## ZnAs (zinc monoarsenide) (space group Cm)
DFT-r2SCAN results
interband ε2 (3 eV): 12
interband ε2 (5 eV): 11

## CaPt2Zn3 (space group P6/mmm)
DFT-r2SCAN results
interband ε2 (0.5 eV): 55
interband ε2 (0.75 eV): 31
interband ε2 (1 eV): 23
interband ε2 (1.25 eV): 22
interband ε2 (1.5 eV): 18
interband ε2 (2 eV): 6.2

## Ba2Pt4CuSn3 (space group P-4m2)
DFT-r2SCAN results
interband ε2 (0.5 eV): 69
interband ε2 (0.75 eV): 37
interband ε2 (1 eV): 26
interband ε2 (1.25 eV): 19
interband ε2 (1.5 eV): 16
interband ε2 (2 eV): 14

## Ca6Mg23 (space group Fm-3m)
DFT-r2SCAN results
interband ε2 (3 eV): 3.9
interband ε2 (5 eV): 1.7

## YZr4Rh5 (space group P4/mmm)
DFT-r2SCAN results
interband ε2 (3 eV): 12
interband ε2 (5 eV): 12

## InSn2S3 (space group Immm)
DFT-r2SCAN results
interband ε2 (3 eV): 18
interband ε2 (5 eV): 7.3

## Ni3Cu (space group Imm2)
DFT-r2SCAN results
interband ε2 (0.5 eV): 85
interband ε2 (0.75 eV): 52
interband ε2 (1 eV): 38
interband ε2 (1.25 eV): 35
interband ε2 (1.5 eV): 28
interband ε2 (2 eV): 18

## Y6InTe5 (space group C2/m)
r²SCAN+rVV10 results
interband ε2 (3 eV): 4.7
interband ε2 (5 eV): 8.1